DFT results

Within HISS, an O vacancy near the amorphous Al2O3/β-Ga2O3(-201) interface (1.1 Å into the amorphous Al2O3 from interface 1) (remark: one site in one model; a lower structure may be missing; the same calculation in HSE06 missed its lab check) is found to have an ε(+2/0) above the β-Ga2O3 valence band maximum of 4.33 eV.